Calculated properties

When Sb_Si at the a-Ti$_{0.50}$Si$_{0.50}$/Si interface (wide sample 9, layer 1, site 2, nearest neighbors: 1 Ti, 4 Si) is calculated with r²SCAN (VASP, unrelaxed, k points: 3, spin orbit: False), the impurity segregation energy from the bulk is -0.65 eV and the n-SBH change is -0.081 eV.